First-principles data

Compound  Symmetry  Method  max. atomic moment [Bohr magnetons]  Magnetization [T]  Energy by which FM order is favored over the best competing order [meV per magnetic atom]
KMnCl2  P4/mmm  r²SCAN+U  4.59  0.00  -67